{"formula": "amorphous In-Ga-Zn-O (In:Ga:Zn = 1:3:6)", "case": "Zn atom (bonded to 4 O; 2.71 Å from the defect) at interstitial H (charge -1; as a hydroxyl; nearest metals Ga at 2.3 Å, Zn at 2.4 Å, Zn at 2.7 Å, Zn at 2.8 Å and In at 3.0 Å)", "xc": "LAK on r2SCAN geometries", "remark": "such values missed their lab check; a learned potential made the glass; metals trap two of the electrons, and in HSE06 such forms are almost never as stable as charge +1", "⁶⁷Zn quadrupolar coupling constant C_Q [MHz]": 27.2}
{"formula": "low-density amorphous InGaZnO₄ (5.24 g/cm³)", "case": "Zn atom (bonded to 4 O at 1.94 to 2.03 Å), sample 2, generated by quenching, no defect introduced", "xc": "HSE06 on r2SCAN geometries", "remark": "such values missed their lab check; a learned potential made the glass", "⁶⁷Zn quadrupolar coupling constant C_Q [MHz]": 38.5}
{"formula": "amorphous In-Zn oxide (In:Zn = 1:3)", "case": "Zn atom (bonded to 4 O; 3.48 Å from the defect) at interstitial H (charge -1; as H on metal; nearest metals Zn at 1.7 Å, Zn at 1.7 Å, Zn at 2.6 Å, Zn at 2.6 Å and Zn at 2.7 Å)", "xc": "HSE06 on r2SCAN geometries", "remark": "such values missed their lab check; a learned potential made the glass; usually not the lowest form at this charge", "⁶⁷Zn quadrupolar coupling constant C_Q [MHz]": 16.6}
{"formula": "a-InZnO (In:Zn = 1:5)", "case": "Zn atom (bonded to 4 O; 3.68 Å from the defect) at an O vacancy (charge 0; the missing O was bonded to 1 In and 4 Zn; nearest metals Zn at 1.7 Å, Zn at 1.7 Å, In at 2.3 Å, Zn at 2.3 Å and Zn at 2.4 Å)", "xc": "HSE06 on r2SCAN geometries", "remark": "such values missed their lab check; a learned potential made the glass; it may ionize in a larger cell", "⁶⁷Zn quadrupolar coupling constant C_Q [MHz]": -20.5}
{"formula": "a-InZnO (In:Zn = 1:1)", "case": "Zn atom (bonded to 4 O at 1.93 to 2.06 Å), sample 4, generated by quenching, no defect introduced", "xc": "HSE06 on r2SCAN geometries", "remark": "such values missed their lab check; a learned potential made the glass", "⁶⁷Zn quadrupolar coupling constant C_Q [MHz]": 25.6}
{"formula": "amorphous In-Ga-Zn-O (In:Ga:Zn = 4:2:3)", "case": "Zn atom (bonded to 4 O; to 5 O without the defect; 3.86 Å from the defect) at interstitial H (charge +1; as a hydroxyl; nearest metals Zn at 2.3 Å, Zn at 2.4 Å, Zn at 2.4 Å, In at 2.5 Å and Ga at 3.0 Å)", "xc": "HSE06 on r2SCAN geometries", "remark": "such values missed their lab check; a learned potential made the glass; the sign means little, as η is near 1", "⁶⁷Zn quadrupolar coupling constant C_Q [MHz]": -15.7}
{"formula": "amorphous In-Ga-Zn oxide (In:Ga:Zn = 2:1:1)", "case": "Zn atom (bonded to 4 O at 1.92 to 2.13 Å), defect-free, quenched sample 3", "xc": "LAK on r2SCAN geometries", "remark": "such values missed their lab check; a learned potential made the glass", "⁶⁷Zn quadrupolar coupling constant C_Q [MHz]": 21.0}
{"formula": "a-GaZnO (Ga:Zn = 1:5)", "case": "Zn atom (bonded to 5 O; to 4 O without the defect; 3.98 Å from the defect) at an O vacancy holding one H (charge +1; as H on metal; the missing O was bonded to 2 Ga and 1 Zn; nearest metals Ga at 1.7 Å, Zn at 1.8 Å, Ga at 3.0 Å, Zn at 3.5 Å and Zn at 3.5 Å)", "xc": "LAK on r2SCAN geometries", "remark": "such values missed their lab check; a learned potential made the glass; includes a lasting rearrangement of the glass", "⁶⁷Zn quadrupolar coupling constant C_Q [MHz]": -11.9}
{"formula": "amorphous In-Ga-Zn-O (In:Ga:Zn = 1:1:4)", "case": "Zn atom (bonded to 4 O; 3.08 Å from the defect) at an O vacancy holding two H (charge 0; as two H on metals; the missing O was bonded to 4 Zn; nearest metals Zn at 1.9 Å, Zn at 2.0 Å, Zn at 2.1 Å, Zn at 2.1 Å and Zn at 3.7 Å)", "xc": "HSE06 on r2SCAN geometries", "remark": "such values missed their lab check; a learned potential made the glass; includes a lasting rearrangement of the glass", "⁶⁷Zn quadrupolar coupling constant C_Q [MHz]": 14.8}
{"formula": "amorphous In-Ga-Zn-O (In:Ga:Zn = 5:1:6)", "case": "Zn atom (neighbours O at 1.95, 2.03, 2.03 and 2.06 Å; nearest metal In at 2.97 Å; 3.75 Å from the defect) at an O vacancy (charge +2; the missing O was bonded to 4 In; nearest metals In at 1.8 Å, In at 2.2 Å, In at 2.2 Å, In at 2.8 Å and In at 3.6 Å)", "xc": "r²SCAN", "remark": "such values missed their lab check; a learned potential made the glass; includes a lasting rearrangement of the glass", "⁶⁷Zn quadrupolar coupling constant C_Q [MHz]": -15.5, "electric field gradient asymmetry parameter": 0.83}
{"formula": "amorphous In-Ga-Zn oxide (In:Ga:Zn = 2:1:2)", "case": "Zn atom (bonded to 5 O; to 4 O without the defect; 2.70 Å from the defect) at interstitial H (charge -1; as a hydroxyl; nearest metals Ga at 2.3 Å, In at 2.4 Å, In at 2.6 Å, Zn at 2.7 Å and In at 2.9 Å)", "xc": "HSE06 on r2SCAN geometries", "remark": "such values missed their lab check; a learned potential made the glass; metals trap two of the electrons, and in HSE06 such forms are almost never as stable as charge +1; the sign means little, as η is near 1", "⁶⁷Zn quadrupolar coupling constant C_Q [MHz]": 16.8}
{"formula": "a-GaZnO (Ga:Zn = 2:1)", "case": "Zn atom (bonded to 4 O at 1.93 to 2.15 Å), sample 2, generated by quenching, no defect introduced", "xc": "HSE06 on r2SCAN geometries", "remark": "such values missed their lab check; a learned potential made the glass", "⁶⁷Zn quadrupolar coupling constant C_Q [MHz]": 25.5}